According to r2SCAN+rVV10, a surface Ti atom (bonded to 6 Si, and to O of the adsorbate; level with the adsorbate-free surface's top heavy atom) beside reacted SOCl2 (split into S (on Si and Ti), O (on Si and Ti) and 2 × Cl (on Ti)) on pristine C54 TiSi₂(001) (coverage 0.64 per nm²) (remark: the thin slab distorts; the surface is metastable, as it has a lower form; other products may be lower) has a shortest Ti–Si bond of 2.56 Å, a max. Ti-Si bond distance of 3.07 Å and a Ti–O bond length to the adsorbate of 1.88 Å.